According to GGA-PBEsol, the neutral Si vacancy (next to 2 Si, 3 Ti and 4 Zr) in ordered Zr0.5Ti0.5Si [Pmn21, no. 31] (32-atom cell) has an average outward movement of the atoms coordinating the defect site of -0.020 Å and a largest displacement magnitude among host-lattice atoms of 0.105 Å.